Computed values

PBEsol predicts that randomly placed Si vacancies in Mo5Si3 (space group I4/mcm) (6.2 per 100 lattice sites, or 17% of the Si sites) has a density of states at the Fermi level of 0.67 states/(eV atom).